- bare W(110), surface W atom (bonded to 10 W, and to 2 C and Hf of the adsorbate; 0.1 Å above the adsorbate-free surface's top heavy atom) beside reacted HfCp2Me2 (split into C10H10Hf (on W) and 2 × CH3 (on W)), coverage 0.88 per nm²: r2SCAN+rVV10 (remark: other products may be lower) shortest W–W bond length 2.72 Å, longest W–W bond length 3.24 Å, interatomic distance of the W-C bond (substrate to adsorbate) 2.32 Å, interatomic distance of the W-Hf bond (substrate to adsorbate) 3.11 Å